Simulation summary

compound & space group & system & functional & remark & result \\
\hline
Si$_{2}$ON$_{2}$ & No. 36 & substitutional Pt on the Si site & DD-RSH-CAM & - & distance from the Pt atom to its nearest neighbour, O (charge -1) 1.95 Å; displacement of the Pt atom from the lattice site (charge -1) 0.42 Å; distance from the Pt atom to its nearest neighbour, O (charge -2) 2.00 Å; displacement of the Pt atom from the lattice site (charge -2) 0.53 Å; distance from the Pt atom to its nearest neighbour, N (charge -3) 2.03 Å; displacement of the Pt atom from the lattice site (charge -3) 0.75 Å \\
beta-Ga2O3 & C2/m & Pt on Ga's site, on the 4i site with 6 O neighbours at a mean 2.00 Å & r²SCAN & this charge state isn't settled & distance from the Pt atom to its nearest neighbour, O (charge 0) 2.02 Å; displacement of the Pt atom from the lattice site (charge 0) 0.06 Å \\
rutile TiO2 & P42/mnm & Pt on Ti's site & DD-RSH-CAM & - & distance from the Pt atom to its nearest neighbour, O (charge -1) 2.02 Å; displacement of the Pt atom from the lattice site (charge -1) 0.00 Å; distance from the Pt atom to its nearest neighbour, O (charge -2) 2.04 Å; displacement of the Pt atom from the lattice site (charge -2) 0.00 Å \\
α-quartz SiO$_{2}$ & - & Pt at an interstitial site & DD-RSH-CAM & - & distance from the Pt atom to its nearest neighbour, O (charge +3) 1.94 Å; distance from the Pt atom to its nearest neighbour, O (charge +2) 1.99 Å; distance from the Pt atom to its nearest neighbour, O (charge +1) 2.07 Å; distance from the Pt atom to its nearest neighbour, O (charge 0) 1.97 Å; distance from the Pt atom to its nearest neighbour, Si (charge -2) 2.22 Å; distance from the Pt atom to its nearest neighbour, Si (charge -4) 2.27 Å \\